We ran r2SCAN+rVV10 on initially bare Al(100), after adsorbing 9.4 Cl per nm² (1.27 nm² cell) (remark: a rebuilt layer, which a real surface needn't reach; from a provisional projection) and found that its mean ICOHP of the intact back bonds to Al before the modification (surface Al bonded to 1 Cl of the added atoms) is -1.96 eV and its mean ICOHP of the intact back bonds to Al after the modification (surface Al bonded to 1 Cl of the added atoms) is -2.16 eV.